First-principles data

PET-OMAD-S (machine-learned potential) run on AuZn4Zr (P6/mmm) finished: mean atomic volume = 15.6 Å3/atom